We ran r²SCAN on an O atom (bonded to 2 In and 1 Zn; 3.84 Å from the defect) at an O vacancy holding one H (charge -1; as H on metal; the missing O was bonded to 2 In and 2 Zn; nearest metals In at 2.2 Å, In at 2.2 Å, Zn at 2.5 Å, Zn at 2.9 Å and Zn at 3.0 Å) in amorphous multicomponent oxide with In, Ga and Zn cations in a mole ratio of 2:1:2 (remark: such values missed their lab check; a learned potential made the glass; it may ionize in a larger cell; metals trap two of the electrons, and in HSE06 such forms are almost never as stable as charge +1; includes a lasting rearrangement of the glass) and found that its C_Q (e²qQ/h) of ¹⁷O is 3.47 MHz and its asymmetry parameter η of the electric field gradient tensor is 0.85.
We ran scalar-relativistic r2SCAN on a pair of neutral Ge and Kr atoms in vacuum (lowest electronic state found, spin-unrestricted) and found that its expectation value of S² at a separation of 1.2 Å is 2.01, its expectation value of S² at a separation of 1.3 Å is 2.01, its expectation value of S² at a separation of 1.4 Å is 2.01, its expectation value of S² at a separation of 1.5 Å is 2.01, its expectation value of S² at a separation of 1.6 Å is 2.01 and its expectation value of S² at a separation of 1.8 Å is 2.01.
We ran r2SCAN+rVV10 on the reaction RuO4 → RuO3* + O* at a full inhibitor layer of (dimethylamino)trimethylsilane (bound by SiMe3(NMe2) → SiC5H14N* + ½ H2; 1.9 per nm²), less one molecule per cell, on bare Ru(0001) (1.57 nm² cell) (remark: an unconfirmed saddle) and found that its transition-state Bader charge of the reacting O atom is -0.97 e.
When MoO2Cl2 adsorbed on Si-terminated hexagonal MoSi2(10-11) is calculated with detailed balance with unit sticking on RPBE//rev-vdW-DF2 (remark: the same calculation in rev-vdW-DF2 missed its lab check on binding energies), the common logarithm of the desorption rate coefficient k_des in s⁻¹ at 200 °C is 2.3, the common logarithm of the desorption rate coefficient k_des in s⁻¹ at 300 °C is 5.0 and the common logarithm of the desorption rate coefficient k_des in s⁻¹ at 400 °C is 6.9.
When an ordered monolayer of the thiol C12H23F3S (R-SH → RS* + ½ H2, R = 12,12,12-trifluorododecyl) on bare Cu(111) (4.55 molecules per nm², 1 per cell) is calculated with rev-vdW-DF2 (remark: not checked against measurements; without the metal adatoms that real thiolates bind), the reaction energy per molecule relative to the uncoated surface and gas-phase molecules (negative = favorable) is -2.10 eV and the areal reaction energy ΔE/A (uncoated surface and gas as reference, ΔE < 0 favorable) is -9.6 eV/nm².
We ran CCSD(T)//ωB97X-D3(BJ) on gaseous Mo(NH2)3 (name: triamidomolybdenum) (remark: not checked against measurements) and found that its vertical ionization potential is 8.17 eV, its adiabatic ionization energy (AIE) is 6.73 eV and its EA (vertical) is 0.31 eV.
We ran r²SCAN on an In atom (neighbours O at 2.02, 2.03, 2.04 and 2.06 Å; nearest metal Ga at 3.42 Å; 2.32 Å from the defect) at an O vacancy (charge +1; the missing O was bonded to 2 In and 1 Ga; nearest metals Ga at 2.0 Å, In at 2.3 Å, In at 2.4 Å, Ga at 2.9 Å and In at 3.5 Å) in amorphous In-Ga oxide (In:Ga = 3:1) (remark: not checked against measurements; a learned potential made the glass; it may ionize in a larger cell; this method's Ga and In couplings were 30 to 70% too small in two measured radicals; the isotropic part lacks core polarization; this form is never the stable one in HSE06) and found that its isotropic hyperfine constant A_iso of ¹¹⁵In is 198 MHz, its principal hyperfine parameter A_ii of ¹¹⁵In (smallest in magnitude) is 191 MHz, its intermediate-magnitude principal value of the ¹¹⁵In hyperfine tensor is 191 MHz and its principal value of A(¹¹⁵In) with the largest magnitude is 210 MHz.
We ran r2SCAN ΔSCF on N on O's site in InGaZnO4 (P2/m) (Ga and Zn ordered in rows, charge -1, on the O site with 2 Ga at 1.90 Å and 2 Zn at 1.99 to 2.34 Å, atom: Ga with 1 N at 1.87 Å and 4 O at 1.90 to 2.34 Å, 1.9 Å from the defect) (remark: such values missed their lab check, which had only other elements) and found that its ΔBE(Ga 2p) vs. defect-free bulk is -0.82 eV, its initial-state contribution to the Ga 2p core-level shift relative to the perfect crystal is -0.66 eV and its final-state contribution to the Ga 2p core-level shift relative to the perfect crystal is -0.16 eV.
When a pair of neutral P and Ti atoms in vacuum (lowest electronic state found, positive if the Ti end is positive) is calculated with scalar-relativistic r2SCAN, the permanent dipole moment (PDM) at R = 0.15 Å is -1.10 D, the permanent dipole moment (PDM) at R = 0.2 Å is -0.88 D, the permanent dipole moment (PDM) at R = 0.25 Å is 2.56 D, the permanent dipole moment (PDM) at R = 0.3 Å is -0.16 D, the permanent dipole moment (PDM) at R = 0.35 Å is -0.64 D and the permanent dipole moment (PDM) at R = 0.4 Å is 6.38 D.
When gaseous RuBr4⁻ (quartet, anion of: ruthenium tetrabromide) is calculated with B2GP-PLYP-D3(BJ)//ωB97X-D3(BJ) (remark: a ground state's spin is unsure), the electronic energy of the sextet state with respect to the quartet state is 0.01 eV and the electronic energy of the doublet relative to the quartet is 0.24 eV.
We ran LC-ωPBE-D3(BJ)/SMD//B3LYP-D4 on the attack of aqueous NH3 on Si(SiH3)3–H (molecular model of Si) with Si–H bond rupture (3 further explicit waters, etchant at 1 mol/L, direct path with no adduct) (remark: this method missed its lab check; in ωB97M-V/SMD it lies below a neighboring minimum, so is no barrier from that side) and found that its ΔG‡(TS2, H transfer) measured from the separated reactants at 25 °C is 153.3 kJ mol⁻¹.
We ran optB88-vdW//rev-vdW-DF2 on AlH2Cp adsorbed on Al/Sc-terminated Al3Sc(111) (remark: the same calculation in rev-vdW-DF2 missed its lab check; some starts fell apart, so it may be short-lived) and found that its formation energy (against AlH2Cp(g)) is -1.77 eV and its formation energy w.r.t. Al(s) + CH4(g) + H2(g) is 4.64 eV.
When one Cl2 molecule in densified glassy SiO2 (at one cell's lowest site, centred 2.48 Å from the nearest atom of the undisturbed glass, closest contact Cl to O 2.78 Å, at rest) is calculated with r2SCAN+rVV10 (remark: the glass is a bond-switching model; for the intact gas, which may also react with the glass), the net Bader charge on the molecule is -0.01 e, the intramolecular bond length is 1.978 angstrom, the largest shift in position of a host atom is 0.24 angstrom and the strain energy E_strain of the host glass is 0.28 eV.
We ran B3LYP-D4/C-PCM on the first transition state in the aqueous oxidation of the Si-C bond of Si(OSiH3)3-CH3 (a cluster model of a low-k organosilicate) by H2O2 with F⁻ (3 further explicit waters, etchant at 1 mol/L, its parts already together, multistep oxidation; at this point: Si-O forms and H transfer) and found that its r(Si–C_leaving) is 1.853 angstrom, its imaginary frequency magnitude is 105 cm⁻¹, its Si···O distance for the bond being formed is 2.269 angstrom and its bond angle between the attacking and departing groups is 81 °.
When the vacancy adjacent to a F interstitial in Ge (net spin 1 μB at charge 0 and 2 μB at charge -1) is calculated with HISS + one-dimensional multiphonon theory with HSE06 coupling (remark: the spin is unsure; from an extrapolated curve; other routes probably dominate; such values missed their lab check badly, and real capture can be far faster), the direct multiphonon hole capture cross-section at 300 K, charge state -1 is 7.8e-18 cm².
When the antiphase boundary on (110) in ZnS (F-43m) (after sliding sideways from the ideal structure, with 10×10²⁰ free electrons per cm³) is calculated with PBEsol on r2SCAN geometries (remark: not checked against measurements), the fault energy per unit area is 951 mJ/m².
We ran TASK on r2SCAN geometries on the single Shockley stacking fault (3,1) on (0001) in SiC (P63mc) (4H polytype, Zhdanov numbers counted towards the Si face, under 2% compressive biaxial strain in the plane, repeated every 51 Å) (remark: not checked against measurements; a shift away from the gap comes only from the repetition) and found that its theoretical narrowing of the energy gap E_g is 0.157 eV, its valence band maximum relative to that of the perfect crystal is -0.003 eV and its E_CBM − E_CBM(perfect crystal) is -0.161 eV.
We ran r²SCAN on wurtzite-structure AlN alloyed with Sc at 25% cation-site occupancy, Sc atoms filling entire columns along c (stress-free, Al36Sc12N48 cell, uniform polarization reversal through the layered hexagonal structure) (remark: not checked against measurements) and found that its energy barrier for polarization reversal is 147.5 meV per formula unit and its ΔE between final and initial polarization states, E_final − E_initial, with dopants kept on their original sites is 0.0 meV per formula unit.
We ran scalar-relativistic PBE0 on a pair of neutral Zn and In atoms in vacuum (lowest electronic state found, classical scattering by the repulsive part of the potential, by centre-of-mass energy) (remark: not checked against measurements) and found that its momentum transfer cross-section σ_mt at a collision energy of 100 eV is 4.44 Å², its momentum transfer cross-section σ_mt at a collision energy of 300 eV is 2.84 Å², its momentum transfer cross-section σ_mt at a collision energy of 1000 eV is 1.54 Å² and its momentum transfer cross-section σ_mt at a collision energy of 3000 eV is 0.816 Å².
When hexagonal MoTe2 (2H, P63/mmc) with 12.5% Ta occupancy of the Mo site (1.6×10²¹ Ta atoms/cm³) (bulk layered crystal, periodic array of neutral dopants, at the undoped r2SCAN+rVV10 lattice, no spin-orbit coupling) is calculated with HSE06 on r2SCAN+rVV10 geometries (remark: not checked against measurements), the energy of the conduction valley at K relative to the band edge (undoped host) is 0.175 eV, the change on doping in the energy of the conduction valley at K relative to the band edge is 0.024 eV, the depth of the valence valley at K below the valence band edge (undoped host) is 0.054 eV and the change on doping in the depth of the valence valley at K below the valence band edge is -0.088 eV.
When gaseous MoBr(CO)3⁺ (triplet, cation of: bromotricarbonylmolybdenum) is calculated with r2SCAN-D4//ωB97X-D3(BJ), the quintet–triplet electronic energy gap (E_Q − E_T) is 0.61 eV.
We ran PBEsol on layered hexagonal GaN alloyed with Sc (16.7% of the cation sublattice), flat layers imposed (clamped to the wurtzite phase's (0001) plane at -2% biaxial strain, one quasi-random Ga40Sc8N48 cell) (remark: not checked against measurements) and found that its total energy relative to the wurtzite-structure film is 537.2 meV per formula unit.
When the aqueous conversion of [Hf(C3H2O4)(H2O)6]²⁺ (square antiprismatic, singlet, ligand bound by 2 carboxyl O) to [Hf(C3H3O4)(OH)(H2O)5]²⁺ (dodecahedral, singlet, ligand bound by 2 carboxyl O, protonated at carboxyl O) (balanced by liquid water; ligand, in any protonation state: malonate) is calculated with LC-ωPBE-D3(BJ)/SMD//B3LYP-D4 with no outer waters (remark: not checked against measurements), the standard Gibbs energy change (ΔG°, 25 °C) is 11.8 kJ mol⁻¹.
We ran RPA@PBEsol//r2SCAN+rVV10 on AlMe3 adsorbed on TiN(111), with a full layer of O in the places of the next N (coverage 1.08 per nm², intact) (remark: not checked against measurements; an idealized termination; counts from the monomer, though the vapour can be largely dimers; at best metastable, as a reacted form is lower in r2SCAN+rVV10; a bond of the surface opens) and found that its adsorbate binding energy E_b (more negative = stronger binding) is -0.84 eV.